Q: What does HSE06 ΔSCF on r²SCAN geometries give for the nearest metal to an H on metal at interstitial H (charge -1) in a-InGaZnO4 at a low density of 5.24 g/cm³ (remark: not checked against measurements; a learned potential made the glass; without the cell's charged background, about 0.2 eV higher per unit of positive charge; most sites probably have a lower form)?
A: The mean Ga 2p core-level binding-energy shift over 10 Ga sites (relative to the Ga mean in the defect-free film) is -0.18 eV, the Ga 2p BE shift vs. the defect-free film's Ga mean (lowest of 10 Ga sites) is -0.64 eV, the Ga 2p core-level binding energy shift relative to the Ga average in the defect-free film (maximum over 10 sites where the atom is Ga) is 0.14 eV, the relative Ga 2p binding energy (Ga mean in the defect-free film set to zero), mean across the 5 sites with 3 O + 1 H coordination is -0.13 eV and the relative Ga 2p binding energy (Ga mean in the defect-free film set to zero), mean across the 5 sites with 4 O + 1 H coordination is -0.23 eV.

Task: estimate the RPBE//rev-vdW-DF2 result for AlH(N(CH3)2)2 adsorbed on Al-terminated RuAl(100) (remark: the same calculation in rev-vdW-DF2 missed its lab check).
Answer: E_ads (negative if bound) -1.96 eV and formation energy referenced to solid Al and gas-phase CH4, NH3 and H2 2.60 eV

Q: What does rev-vdW-DF2//r²SCAN+rVV10 give for the reaction Hf(NMe2)4 → C8H23HfN4* + H* (by C-H scission; Hf(NMe2)4 = tetrakis(dimethylamido)hafnium) at a full inhibitor layer of ethanol (bound by EtOH → C2H5O* + ½ H2; 4.2 per nm²), less one molecule per cell, on Pt (111), bare (1.67 nm² cell) (remark: not checked against measurements; from a constrained structure, not a true saddle)?
A: The transition-state level, with the zero of energy at the separated reactants is -1.39 eV and the change in transition-state energy due to the inhibitor (inhibited − uninhibited, most favorable site on each) is 1.37 eV.

Q: What does optB88-vdW//r²SCAN+rVV10 give for the reaction Hf(OtBu)4 → C16H35HfO4* + H* (by C-H scission; Hf(OtBu)4 = tetrakis(tert-butoxo)hafnium) at a full inhibitor layer of butylphosphonic acid (bound by BuPO3H2 → PC4H10O3* + ½ H2; 5.7 per nm²) on bare Ru(0001) (1.57 nm² cell) (remark: not checked against measurements; a surface atom is drawn up, over an unknown barrier; from a constrained structure, not a true saddle; its electronic state is in doubt; the reference layer relaxed to a lower form)?
A: The transition-state level, with the zero of energy at the separated reactants is 7.78 eV, the activation barrier from the adsorbed state is 8.88 eV and the change in transition-state energy due to the inhibitor (inhibited − uninhibited, most favorable site on each) is 9.49 eV.

Task: estimate the ωB97M-V//ωB97X-D3(BJ) result for gaseous NiCl2(C2H4)⁻ (anion of: dichloro(ethylene)nickel).
Answer: ground-state multiplicity 2

Q: What does r²SCAN+rVV10 give for Lu-Nb co-doped m-HfO2 (P21/c), 6.25 cat% Lu and 6.25 cat% Nb (stress-free, one quasi-random Hf28Lu2Nb2O64 cell) (remark: not checked against measurements)?
A: The theoretical E_gap (counting any defect levels) is 3.5 eV.

Q: What does optB88-vdW//r²SCAN+rVV10 give for the reaction Mo(CO)6 → Mo(CO)5* + CO* at a full inhibitor layer of 1-hexyne (bound by BuCCH → C6H9* + ½ H2; 5.4 per nm²) on W (110), bare (1.48 nm² cell) (remark: not checked against measurements; from a constrained structure, not a true saddle)?
A: The transition-state level, with the zero of energy at the separated reactants is 4.40 eV, the activation barrier from the adsorbed state is 5.00 eV and the change in transition-state energy due to the inhibitor (inhibited − uninhibited, most favorable site on each) is 8.91 eV.

Q: What does r2SCAN meta-GGA give for an O atom (bonded to 2 Ti at 1.99 to 2.14 Å and 2 Zr at 2.17 to 2.23 Å; 1.8 Å into the monoclinic ZrO2(010) from the electrode's outer plane) in a stack of monoclinic ZrO2(010) sandwiched between TiN(001) electrodes with an excess of 5.5 O atoms/nm² (remark: one small model of the interface)?
A: The oxygen net charge from Bader partitioning of the ground-state density is -1.26 e and the number of extra electrons on the core-ionised atom in bands within approximately 1 eV of the Fermi level is 0.00.